Ca2 Sr1 Zn3 (P4/mmm) was studied in DFT-r2SCAN, where its volume equals 26.0 Å³/atom.